underdense amorphous InGaZnO4 of density 5.53 g/cm³, Zn atom (bonded to 5 O at 1.94 to 2.49 Å), quenched sample no. 6, free of defects by r2SCAN meta-GGA (remark: such values missed their lab check; a learned potential made the glass) => quadrupole coupling C_Q of ⁶⁷Zn -17.7 MHz, field-gradient asymmetry η 0.62
a-In-Zn-O (cation ratio In:Zn = 1:3), Zn atom (bonded to 4 O at 2.01 to 2.18 Å), quenched sample no. 3, free of defects by r2SCAN with semicore states (remark: such values missed their lab check; a learned potential made the glass) => quadrupole coupling C_Q of ⁶⁷Zn 52.2 MHz
amorphous In-Ga-Zn oxide (In:Ga:Zn = 1:1:4), Zn atom (bonded to 4 O; to 5 O without the defect; 2.61 Å from the defect) at an O vacancy holding one H (charge +1; as H on metal; the missing O was bonded to 1 In, 1 Ga and 2 Zn; nearest metals Ga at 1.9 Å, Zn at 2.0 Å, In at 2.5 Å, Zn at 2.6 Å and Zn at 3.3 Å) by r2SCAN meta-GGA (remark: such values missed their lab check; a learned potential made the glass) => quadrupole coupling C_Q of ⁶⁷Zn -18.1 MHz, field-gradient asymmetry η 0.59
amorphous InGaZnO_x (In/Ga/Zn molar ratio 3/1/1), Zn atom (bonded to 4 O; 4.00 Å from the defect) at interstitial H (charge -1; as H on metal; nearest metals Zn at 1.7 Å, In at 1.9 Å, Zn at 2.3 Å, In at 2.7 Å and In at 3.3 Å) by LAK on r2SCAN geometries (remark: such values missed their lab check; a learned potential made the glass; usually not the lowest form at this charge; includes a lasting rearrangement of the glass) => quadrupole coupling C_Q of ⁶⁷Zn 13.4 MHz
amorphous In-Ga-Zn oxide (In:Ga:Zn = 2:1:2), Zn atom (bonded to 4 O at 1.90 to 2.33 Å), defect-free, quenched sample 4 by r2SCAN with semicore states (remark: such values missed their lab check; a learned potential made the glass) => quadrupole coupling C_Q of ⁶⁷Zn 31.4 MHz
amorphous Ga-Zn oxide (Ga:Zn = 1:5), Zn atom (bonded to 3 O; 3.83 Å from the defect) at an O vacancy (charge 0; the missing O was bonded to 4 Zn; nearest metals Zn at 1.6 Å, Zn at 1.7 Å, Zn at 1.7 Å, Zn at 1.9 Å and Zn at 3.7 Å) by LAK on r2SCAN geometries (remark: such values missed their lab check; a learned potential made the glass) => quadrupole coupling C_Q of ⁶⁷Zn 59.4 MHz
amorphous InGaZnO_x (In/Ga/Zn molar ratio 4/2/3), Zn atom (bonded to 4 O; 2.50 Å from the defect) at interstitial H (charge +1; as a hydroxyl; nearest metals Zn at 2.4 Å, In at 2.5 Å, Zn at 2.5 Å, In at 2.6 Å and In at 2.6 Å) by HSE06 on r2SCAN geometries (remark: such values missed their lab check; a learned potential made the glass) => quadrupole coupling C_Q of ⁶⁷Zn 16.8 MHz
amorphous In-Ga-Zn oxide (In:Ga:Zn = 2:1:1), Zn atom (bonded to 4 O at 1.93 to 2.09 Å), defect-free, quenched sample 2 by LAK on r2SCAN geometries (remark: such values missed their lab check; a learned potential made the glass) => quadrupole coupling C_Q of ⁶⁷Zn 16.2 MHz
amorphous InGaZnO_x (In/Ga/Zn molar ratio 1/1/2), Zn atom (bonded to 5 O; to 4 O without the defect; 3.55 Å from the defect) at an O vacancy holding one H (charge -1; as H on metal; the missing O was bonded to 1 In, 1 Ga and 2 Zn; nearest metals Zn at 2.0 Å, Ga at 2.0 Å, In at 2.1 Å, Zn at 2.3 Å and Zn at 3.4 Å) by LAK on r2SCAN geometries (remark: such values missed their lab check; a learned potential made the glass; it may ionize in a larger cell; metals trap two of the electrons, and in HSE06 such forms are almost never as stable as charge +1; the sign means little, as η is near 1) => quadrupole coupling C_Q of ⁶⁷Zn 15.3 MHz
amorphous InGaZnO_x (In/Ga/Zn molar ratio 2/2/1), Zn atom (bonded to 5 O at 1.92 to 2.29 Å), quenched sample no. 4, free of defects by r2SCAN with semicore states (remark: such values missed their lab check; a learned potential made the glass) => quadrupole coupling C_Q of ⁶⁷Zn 23.8 MHz
amorphous InGaZnO_x (In/Ga/Zn molar ratio 2/1/3), Zn atom (neighbours O at 1.92, 1.99 and 2.00 Å; nearest metal Zn at 2.80 Å; 3.41 Å from the defect) at an O vacancy (charge +2; the missing O was bonded to 2 In, 1 Ga and 1 Zn; nearest metals In at 2.2 Å, Ga at 2.3 Å, In at 2.3 Å, Zn at 2.9 Å and Zn at 3.4 Å) by r2SCAN meta-GGA (remark: such values missed their lab check; a learned potential made the glass; includes a lasting rearrangement of the glass) => quadrupole coupling C_Q of ⁶⁷Zn 33.5 MHz, field-gradient asymmetry η 0.24
a-In-Zn-O (cation ratio In:Zn = 1:2), Zn atom (bonded to 4 O; 2.54 Å from the defect) at an O vacancy (charge 0; the missing O was bonded to 2 In and 3 Zn; nearest metals Zn at 2.0 Å, In at 2.0 Å, Zn at 2.1 Å, In at 2.2 Å and Zn at 2.5 Å) by r2SCAN meta-GGA (remark: such values missed their lab check; a learned potential made the glass; it may ionize in a larger cell) => quadrupole coupling C_Q of ⁶⁷Zn 14.2 MHz, field-gradient asymmetry η 0.73